Computed values

According to PBE barriers and bonds in kinetic Monte Carlo, Ag-on-Ag(100) growth (strain +2%, substrate temperature 250 K, deposition rate 0.05 ML/s) has a common logarithm of the number of islands per square centimeter of 12.93 and an uncovered seed fraction at 1 ML of 6.15 %.